Simulation summary

## a-SiO2 with 4.1 surface OH sites per nm², band of the rock of CH3 bonded to C (mixed with the rock of CH3 bonded to N; C-C stretch of CH3 bonded to C; the highest in wavenumber of 3 such; 3 modes per cell) at the reacting site before the step O-H* + O-Hf(NEtMe)3* → (O)2Hf(NEtMe)2* + HNEtMe (earlier: Hf(NEtMe)4 binds at O-H and loses NEtMe as HNEtMe), 1.5 nm² cell
r2SCAN+rVV10 results
remark: one small patch, and a learned potential made the glass
relative contribution of the named vibration to the band: 38 %